Calculated properties

hydroxylated m-HfO$_{2}$($\bar{1}$11) slab with 2.3 singly coordinated and 2.3 bridge-bonded OH groups per nm² of surface, C atom (bonded to H, O and C) of intact adsorbed benzaldehyde, coverage = 0.76/nm2 / PBEsol ΔSCF on r²SCAN+rVV10 geometries (remark: its lab check passed, but had no case like this; less sure, as electrons probably drifted into a level that the hole pulls down) / core-level C 1s binding energy (from the vacuum level of the adsorbate-free surface, calibrated to one measured line) 292.86 eV
hydroxylated anatase TiO$_{2}$(001) slab with 4.7 terminally bound OH per nm² of surface, C atom (in C4H12N, which has no bond to the surface; bonded to 3 H and C) of reacted BuNH2 (turned into C4H12N (with H from the slab, with no bond to the surface)), coverage = 0.78/nm2 / r²SCAN ΔSCF on r²SCAN+rVV10 geometries (remark: the real surface's full reconstruction is left out; other products may be lower) / core-level C 1s binding energy (from the vacuum level of the adsorbate-free surface, calibrated to one measured line) 290.36 eV
dried amorphous SiO2, with strained, exposed Si and 1.4 free OH per nm², C atom (bonded to 3 C and Ru; one of 3 alike) of intact adsorbed (2,4-dimethylpentadienyl)(ethylcyclopentadienyl)ruthenium, coverage 0.69 per nm² / PBEsol ΔSCF on r²SCAN+rVV10 geometries (remark: its lab check passed, but had no case like this; one small patch, and a learned potential made the glass; the surface is metastable, as it has a lower form) / core-level C 1s binding energy (from the vacuum level of the adsorbate-free surface, calibrated to one measured line) 292.01 eV
bare (100)-oriented germanium surface with asymmetric dimers in a primitive (2×2) pattern, C atom (in CO; bonded to O, and to Ge of the surface) of reacted Mo(CO)6 (split into C5MoO5 (on Ge) and CO (on Ge)), coverage = 0.78/nm2 / r²SCAN ΔSCF on r²SCAN+rVV10 geometries (remark: its lab check passed, but had no case like this; other products may be lower; less sure, as electrons probably drifted into a level that the hole pulls down) / core-level C 1s binding energy (from the vacuum level of the adsorbate-free surface, calibrated to one measured line) 291.53 eV
gaseous bis(acetylacetonato)tin (Sn(acac)2), C atom (bonded to O and 2 C; one of 4 alike), gas phase, single molecule / HSE06 ΔSCF on r²SCAN+rVV10 geometries / core-level C 1s binding energy (from the vacuum level, calibrated to one measured line) 292.48 eV / core-level C 1s binding-energy shift (relative to C bonded to 4 H in gaseous CH4) 1.64 eV
Ru(0001) (clean surface), C atom (in C9H9O3Ru; bonded to O and Ru; one of 3 alike) of the adsorbed product of the step Ru(dmbd)(CO)3 → C9H9O3Ru* + H* (Ru(dmbd)(CO)3 dissociates at a C-H bond of one of the diene's methyls; dmbd = 2,3-dimethylbutadiene), coverage = 0.99/nm2 / RPBE ΔSCF on r²SCAN+rVV10 geometries (remark: its lab check passed, but had no case like this; the product may have lower forms; a charge-transfer final state, so the main line may lie higher) / core-level C 1s binding energy (from the Fermi level, calibrated to one measured line) 286.50 eV
dimerized Si(100) (2×1) with a monolayer of F, one on each dimer atom, C atom (bonded to H, N and C; one of 2 alike) of intact adsorbed pyridine, coverage = 0.85/nm2 / r²SCAN ΔSCF on r²SCAN+rVV10 geometries (remark: at best metastable, as a reacted form is lower; less sure, as electrons probably drifted into a level that the hole pulls down) / core-level C 1s binding energy (from the vacuum level of the adsorbate-free surface, calibrated to one measured line) 292.14 eV
gaseous acetylacetone (enol) (Hacac), C atom (bonded to O and 2 C; C-O 1.31 Å, C-C 1.38 to 1.49 Å), isolated molecule / HSE06 ΔSCF on r²SCAN+rVV10 geometries / core-level C 1s binding energy (from the vacuum level, calibrated to one measured line) 293.01 eV / core-level C 1s binding-energy shift (relative to C bonded to 4 H in gaseous CH4) 2.17 eV
Si-terminated bare CoSi$_{2}$(111) surface (outermost trilayer Si-Co-Si), C atom (bonded to 3 H and O) of intact adsorbed MeOH, coverage = 0.91/nm2 / PBEsol ΔSCF on r²SCAN+rVV10 geometries (remark: its lab check passed, but had no case like this) / core-level C 1s binding energy (from the Fermi level, calibrated to one measured line) 286.61 eV
bare, unpassivated (100) TiN, C atom (bonded to H, 2 C and Co; one of 2 alike) of intact adsorbed CoCp(CO)2, coverage = 0.86/nm2 / r²SCAN ΔSCF on r²SCAN+rVV10 geometries (remark: its lab check passed, but had no case like this; partly dissociated, with a bond stretched by over 18%) / core-level C 1s binding energy (from the Fermi level, calibrated to one measured line) 284.43 eV
W(110) (clean surface), C atom (in C5MoO5; bonded to O and Mo; one of 3 alike) of the adsorbed product of the step Mo(CO)6 → Mo(CO)5* + CO*, coverage = 0.88/nm2 / RPBE ΔSCF on r²SCAN+rVV10 geometries (remark: its lab check passed, but had no case like this; the product may have lower forms) / core-level C 1s binding energy (from the Fermi level, calibrated to one measured line) 285.69 eV
gaseous (1,3-cyclohexadiene)(methylcyclopentadienyl)iridium (Ir(MeCp)(chd)), C atom (bonded to 2 H and 2 C; one of 2 alike), gas phase, single molecule / r²SCAN ΔSCF on r²SCAN+rVV10 geometries (remark: its lab check passed, but lacked some of these elements) / core-level C 1s binding energy (from the vacuum level, calibrated to one measured line) 289.83 eV / core-level C 1s binding-energy shift (relative to C bonded to 4 H in gaseous CH4) -1.01 eV / initial-state part of the C 1s shift (relative to C bonded to 4 H in gaseous CH4) 0.17 eV / final-state (screening) part of the C 1s shift (relative to C bonded to 4 H in gaseous CH4) -1.18 eV